Calculated properties

r2SCAN+rVV10 predicts that a surface Mg atom (bonded to 5 O, and to O of the adsorbate; level with the adsorbate-free surface's top heavy atom; one of 2 alike) beside intact adsorbed H2O2 on bare MgO(100) (coverage 0.71 per nm²) has a length of the shortest magnesium–oxygen bond of 2.06 Å, a largest bonded Mg–O distance of 2.21 Å and a distance from surface Mg to the bonded O atom of the adsorbate of 2.35 Å.